| Formula | Symmetry | System | Method | Remark | Result |
|---|---|---|---|---|---|
| AlCu2GaO4 | P-3m1 | Pb-on-Ga substitution, 1 of 4 replaced | MACE-MPA-0+D3(BJ) (machine-learned potential) | - | substitution energy 4.57 eV |
| MoS4Zr | P-6m2 | Bi-on-Mo substitution, 1 of 4 replaced | MS2 | - | density of states within about 0.4 eV of the Fermi energy 0.366 states/eV per atom |
| Al2As3Ga | Imm2 | - | DFT-PBEsol | doubtful: it includes the strain energy of another functional's geometry | formation energy from the elements -0.39 eV atom⁻¹ |
| CoNi2Si6 | P-3m1 | - | DFT-PBEsol | - | density of states within about 0.4 eV of the Fermi energy 0.196 states/eV per atom |
| AgAs2CuTe2 | Pmn2_1 | Br-on-Te substitution (next to 3 Ag and 1 As), 1 of 8 replaced | DFT-PBE | - | density of states within about 0.4 eV of the Fermi energy 0.303 states/eV per atom |
| GaIn5N6 | Cm | - | DFT-PBE | - | theoretical density 6.576 g/cc; average nearest-neighbor distance 2.093 Å; length of lattice vector a 6.080 Å; length of lattice vector b 10.54 Å; cell parameter along the c axis 6.078 Å; conventional unit cell angle β 109.4 degrees |
| Y2Sc2InN5 | C2/m | (100) surface, 4.8 Å film | r2SCAN+SOC | doubtful: it includes the strain energy of another functional's geometry | E_surf 2.96 J/m2 |
| AuPt(10-10) surface | R-3m | 4.9 Å thick layer | MACE-MPA-0 (machine-learned potential) | - | E_surf 1.17 J/m2 |